| compound | space group | theory | result |
|---|---|---|---|
| Bi2Be2O5 | C2 | r2SCAN meta-GGA | volume 12.7 Å³/atom |
| Na2Ca2O3 | I41md | DFT (PBE) | formation energy -2.09 eV/atom |
| Sr4Ni2Cr2O11 | C2/m | r2SCAN meta-GGA | density 5.05 g/cm³; energy above competing phases 37 meV/atom; cohesive energy 5.26 eV/atom |
| spinel MgIn2S4 | - | DFT (PBE) | formation energy -0.82 eV/atom |
| CaThTe2 | R3m | HSEsol | net magnetic moment 0.00 μB/atom |
| BaMnO2 | P21/c | r²SCAN+U | formation energy -2.38 eV/atom |
| Mn4AsBr5 | I-4 | r²SCAN+U+rVV10 | density 4.55 g/cm³; energy above competing phases 69 meV/atom |
| Nb6O13 | C2/m | DFT (PBEsol) | volume 13.4 Å³/atom |
| CsBaTe2 | C2/m | HSEsol | formation energy -1.42 eV/atom |
| Be3HCl5 | Cc | DD-r²SCANH | computed band gap 10.22 eV |
| Ti3Co4Si4 | Immm | DFT (PBE) | formation energy -0.74 eV/atom |
| Ba2ZrO3(O2) | Cm | HSE06 hybrid DFT | net magnetic moment 0.00 μB/atom |